Compound	Space group	System	Theory	Remark	Result
HCHO adsorbed on a bare CoSi2(111) slab with a Si-Co-Si surface trilayer	-	molecular adsorbate, areal density 0.91 nm⁻²	r²SCAN+rVV10	-	net charge of the adsorbed species by Bader partitioning -1.34 e; adsorption-induced work function change -0.41 eV
CH3C(C)CCH3 on CsCl-type RuSi(110) terminated by both Ru and Si	-	-	rev-vdW-DF2	-	closest C(ads)–Si(surf) contact 1.84 Å; closest C(ads)–Ru(surf) contact 2.04 Å; length of the longest C-C bond within the adsorbed species 1.51 Å
Al(N(CH3)2)Cp* → Al(N(CH3)2)* + Cp* on Al/Ir-terminated IrAl(110) (* = adsorbed)	-	-	harmonic transition-state theory on RPBE//rev-vdW-DF2	-	log10(k1/s⁻¹), forward step, T = 200 °C 10.7; log10(k1/s⁻¹), forward step, T = 300 °C 11.2; log10(k1/s⁻¹), forward step, T = 400 °C 11.6; log10(k_rev/s⁻¹) at 300 °C, per site at unit coverages 8.4
Si dangling bond back-bonded to three Si atoms near the HfO2/Si(001) interface	-	0.7 Å into the Si from interface 2, the lower (001) face of Si against HfO2, total charge +1, reaction: Si-H → bare Si + H in a nearby bond	HISS + transition-state theory with a kT/h prefactor	one path at one site in one model; a carrier stays in the bands, so the reacting atoms have another charge; the same calculation in HSE06 missed its lab check	log10(kf/s⁻¹) with zero-point energy correction at 125 °C -13.7; log10(kf/s⁻¹) with zero-point energy correction at 400 °C -2.6
LuNiGa4	Cmcm	r2SCAN structure, axes a < c < b	PBEsol	-	(ρ₀λ)_a, constant mean free path 12.1 ×10⁻¹⁶ Ω m²; ρλ along the b axis at constant λ 25.2 ×10⁻¹⁶ Ω m²; ρ₀λ product along c (constant mean free path approximation) 14.8 ×10⁻¹⁶ Ω m²; product of bulk resistivity and electron mean free path ρ0λ (constant λ, conductivity averaged over directions) 15.8 ×10⁻¹⁶ Ω m²
gas-phase ion-pair formation e⁻ + TiEtCl → TiEt⁺ (rearranged) + Cl⁻ + e⁻	-	-	PBE0-D3(BJ)//ωB97X-D3(BJ)	not checked against measurements	thermochemical reaction threshold ΔE(0 K) 7.45 eV
gallium zinc oxide (amorphous, 5 Ga per 1 Zn)	-	O atom (bonded to 2 Ga and 1 Zn; 2.82 Å from the defect) at an O vacancy (charge 0; the missing O was bonded to 3 Ga; nearest metals Ga at 1.5 Å, Ga at 1.9 Å, Ga at 2.5 Å, Ga at 3.1 Å and Ga at 3.5 Å)	LAK on r²SCAN geometries	such values missed their lab check; a learned potential made the glass	¹⁷O quadrupole coupling constant (C_Q) 4.80 MHz
clean W(110)	-	reaction Ta(NMe2)5 → Ta(NMe2)4* + NMe2* (Ta(NMe2)5 = pentakis(dimethylamido)tantalum) at a full inhibitor layer of bis(dimethylamino)dimethylsilane (bound by SiMe2(NMe2)2 → SiC4H12N* + C2H6N*; 1.3 per nm²), 1.48 nm² periodic slab model	r²SCAN+rVV10	the inhibitors move aside, over an unknown barrier	Ta–N distance between the reacting atoms in the transition state 2.99 Å; N–W distance between the reacting atoms in the transition state 2.33 Å
diffusion of the Ni vacancy along the Σ3 (111)[1-10] symmetric tilt grain boundary in CsCl-type NiAl	-	-	RPBE	not checked against measurements	defect segregation energy, E_seg, from the NiAl bulk to the boundary (negative for attraction) -0.19 eV
neutral Si atom interacting with a neutral Lu atom in vacuum	-	best candidate found for the electronic ground state	scalar-relativistic r²SCAN	-	energy of the next electron configuration found above the lowest at 2.2 Å separation 0.34 eV
a-HfO2 slab with 6.7 surface OH per nm²	-	inhibitor layer of butyltrihydroxysilane (bound by Si(nBu)(OH)3 + OH* → SiC4H11O3* + H2O), 1.19 nm² periodic slab model	HSE06-D3(BJ)//r²SCAN+rVV10	r2SCAN+rVV10 missed its lab check on layers' densities and losses; one patch of a glass that a learned potential made; sensitive to the site; some protons have moved	saturation coverage θ_sat (filled until no sites remain or further molecules gain over 1.3 eV less than the first) 4.2 molecules per nm²
neutral Mg atom interacting with a neutral Au atom in vacuum	-	most stable electronic state found, E = 0 for the dissociated atoms	scalar-relativistic MP2	not checked against measurements	interatomic potential energy U(r) at r = 0.6 Å 784.6 eV; interatomic potential energy U(r) at r = 0.7 Å 464.6 eV; interatomic potential energy U(r) at r = 0.8 Å 288.0 eV; interatomic potential energy U(r) at r = 0.9 Å 183.7 eV; interatomic potential energy U(r) at r = 1 Å 119.2 eV; interatomic potential energy U(r) at r = 1.1 Å 77.13 eV
clean Mo(110)	-	N atom (bonded to 2 H, and to 2 Mo of the surface) of intact adsorbed NH2, surface concentration Γ = 0.89 nm⁻²	PBEsol ΔSCF on r²SCAN+rVV10 geometries	not checked against measurements	N 1s chemical shift from nitrogen bonded to 3 H in the free NH3 molecule, vacuum-referenced by adding the adsorbate-free surface's work function -2.67 eV
zinc telluride	F-43m	Mg on Zn's site at the coherent twin boundary on (111), rotation-type twin, total supercell charge 0	r2SCAN	not checked against measurements	E_seg at the site nearest the fault plane, negative for binding -0.014 eV; change in fault energy per 1% of sites, estimated for a dilute random solid solution -0.2 mJ/m²
single Ru adatom at an In-decorated B step of Ru(0001) (triangular microfacet, In in every third edge site)	-	-	transition-state theory on PBEsol	the same calculation in r2SCAN+rVV10 missed its lab check on barriers; the adatom is metastable, as it's lower once it enters or rearranges the surface; functionals disagree on its spin; the added element's arrangement is assumed	single-path rate of adatom descent at the step via the hopping mechanism at 25 °C 0.0012 s⁻¹; single-path rate of adatom descent at the step via the hopping mechanism at 100 °C 1.5 s⁻¹; single-path rate of adatom descent at the step via the hopping mechanism at 250 °C 4900 s⁻¹; single-path rate of adatom descent at the step via the hopping mechanism at 400 °C 440000 s⁻¹
amorphous MoO3 with 4.1 OH per nm² (a model of molybdenum's native oxide)	-	bis(tert-butylimido)bis(dimethylamido)molybdenum adsorbed, 1.46 nm² cell, gas at 10 Pa	transition-state theory on optB88-vdW//r²SCAN+rVV10	not checked against measurements; an electron probably moves on adsorption; its electronic state is in doubt; one patch of a glass that a learned potential made; the adsorbed molecule is an ion	common logarithm of the fraction of sites occupied by the intact molecule at equilibrium at 250 °C, disregarding reactions -0.3
interstitial H in amorphous Ga-Zn oxide (Ga:Zn = 2:1)	-	mean over 6 sites with 1 Ga + 1 Zn around the site	HSE06	a learned potential made the glass; probably too shallow; leaves out levels buried in the valence band	filled Kohn-Sham defect level of H relative to the conduction band minimum (CBM) in the -1 charge state -2.53 eV
a-In–Ga–Zn–O with cation ratio In:Ga:Zn = 1:3:2	-	Zn atom (bonded to 4 O; 3.52 Å from the defect) at interstitial H (charge -1; as H on metal; nearest metals Zn at 1.9 Å, In at 1.9 Å, Ga at 2.6 Å, In at 2.8 Å and Zn at 2.8 Å)	LAK on r²SCAN geometries	such values missed their lab check; a learned potential made the glass; usually not the lowest form at this charge; includes a lasting rearrangement of the glass	C_Q (e²qQ/h) of ⁶⁷Zn 17.9 MHz
polar o-ZrO2 with 12.5% of the cations replaced by Sn	-	cell relaxed to zero stress, single Zr28Sn4O64 SQS, all units switched together via the tetragonal structure	r²SCAN+rVV10	not checked against measurements	ΔEsw (switching barrier) 39.8 meV per formula unit; energy of the switched state relative to the initial state, with the dopant sites unchanged 0.5 meV per formula unit; Psp (half the switching charge along c) 49.2 μC/cm2
tetragonal (P42/nmc) HfO2 with La on 6.25% of the cation sites and Nb on 6.25% of the cation sites	-	clamped to the polar phase's (001) plane at -2% biaxial strain, in its own lowest orientation, one quasi-random Hf28La2Nb2O64 cell	r2SCAN	not checked against measurements; the tetragonal cell is distorted, and is tetragonal only on average	minimum pseudocubic lattice parameter 4.969 Å; intermediate-length cell edge in the pseudocubic setting 5.171 Å; largest pseudocubic lattice parameter 5.332 Å
gallium zinc oxide (amorphous, 1 Ga per 5 Zn)	-	Zn atom (bonded to 4 O at 1.95 to 2.03 Å), defect-free, melt-quenched sample 2	r2SCAN	such values missed their lab check; a learned potential made the glass	C_Q (e²qQ/h) of ⁶⁷Zn -11.8 MHz; quadrupolar asymmetry 0.55
amorphous InGaZnO4 with a low mass density of 5.24 g cm⁻³	-	Ga atom (bonded to 4 O; 3.62 Å from the defect) at an O vacancy holding one H (charge -1; as H on metal; the missing O was bonded to 2 In, 1 Ga and 1 Zn; nearest metals Zn at 1.8 Å, Ga at 1.9 Å, In at 2.0 Å, In at 2.6 Å and In at 3.8 Å)	r2SCAN	such values missed their lab check; a learned potential made the glass; it may ionize in a larger cell; metals trap two of the electrons, and in HSE06 such forms are almost never as stable as charge +1	⁷¹Ga quadrupole coupling constant (C_Q) 32.6 MHz; quadrupolar asymmetry 0.39
gas-phase reaction Rh(EtCp)(chd) + NH3 → Rh(NH2)(chd) + EtCpH	-	chd: 1,3-cyclohexadiene	PBE0-D3(BJ)	not checked against measurements; the saddle lies below the separated products; the barrier from the reactants' complex may be much higher	one-step enthalpic barrier at 298 K, measured from the isolated reactants 156.5 kJ/mol; entropy of the transition state relative to the separated reactants at 298 K and 1 bar, single step -152 J/(mol K)
Heusler AlNi2Zr	-	at the r2SCAN equilibrium geometry	LAK + Boltzmann transport with a constant mean free path	the same calculation in r2SCAN missed its lab check; the lattice has imaginary phonons at 295 K in one or more functionals	normal Hall coefficient at 295 K (low field, negative for n-type conduction) 0.030 ×10⁻¹⁰ m³/C
gas-phase reaction SnCl4(PMe3) → SnCl4 + PMe3	-	-	ωB97M(2)//PBE0-D3(BJ)	not checked against measurements	BDE at 298 K 79.3 kJ/mol
surface reaction MoO(ads) → Mo(ads) + O(ads) on Si-terminated Mo5Si3(110)	-	-	harmonic transition-state theory on r²SCAN+rVV10//rev-vdW-DF2	the same calculation in rev-vdW-DF2 missed its lab check on barriers; the saddle has no imaginary mode on a rigid slab	log10(k1/s⁻¹), forward step, T = 200 °C 4.8; log10(k1/s⁻¹), forward step, T = 300 °C 6.1; log10(k1/s⁻¹), forward step, T = 400 °C 7.0; log10(k_rev/s⁻¹) at 300 °C, per site at unit coverages 7.7
neutral V atom interacting with a neutral Nb atom in vacuum	-	head-on approach along the lowest potential curve found, at the stated c.m. energy	scalar-relativistic CCSD(T)	not checked against measurements	r_min(E = 1 eV) 1.531 Å; r_min(E = 3 eV) 1.480 Å; r_min(E = 10 eV) 1.368 Å; r_min(E = 30 eV) 1.213 Å; r_min(E = 100 eV) 0.999 Å; r_min(E = 1000 eV) 0.581 Å
neutral C atom interacting with a neutral Si atom in vacuum	-	positive sign corresponds to δ+ on Si, lowest electronic state obtained	scalar-relativistic r²SCAN	-	dipole moment at R = 0.7 Å 0.30 D; dipole moment at R = 0.8 Å 0.63 D; dipole moment at R = 0.9 Å 0.85 D; dipole moment at R = 1 Å 1.03 D; dipole moment at R = 1.1 Å 1.24 D; dipole moment at R = 1.2 Å 1.65 D
SiH2I2 adsorption on isolated single-layer h-BN without a substrate	-	molecular adsorbate, areal density 0.74 nm⁻²	rev-vdW-DF2//r²SCAN+rVV10	not checked against measurements	electronic adsorption energy ΔE_ads, exothermic negative -0.38 eV
bixbyite indium oxide	-	Cr incorporated on the In sublattice (CrIn), charge 0, spin 3/2, on the In site with 6 O at a mean 2.18 Å, about S6 symmetry, nucleus: Cr with 6 O at 2.05 Å, part of the defect and with the most spin	HSE06	transition-metal guests' couplings missed their lab check; the orbital term is left out, and may be large	A_iso(⁵³Cr) 29.3 MHz; chromium-53 anisotropic hyperfine coupling T (A∥ = a_iso + 2T) -1.61 MHz
bare AlN (10-10) substrate	-	surface N atom (bonded to 3 Al, and to C of the adsorbate; level with the adsorbate-free surface's top heavy atom) beside intact adsorbed HCOOH, surface concentration Γ = 1.08 nm⁻²	r²SCAN on r²SCAN+rVV10 geometries	at best metastable, as a reacted form is lower	Q_Bader of N (ground state) -1.96 e; Bader charge on core-ionised N, counting the hole's positive charge -1.54 e
Al2Ti	Cmmm	antisite disorder, LRO parameter -0.01, ordered = 1, random = 0	PBEsol	-	typical spacing from one titanium atom to the closest other titanium atom 2.79 Å; typical nearest-neighbor distance from Ti to Al 2.75 Å; typical spacing from one aluminum atom to the closest other aluminum atom 2.77 Å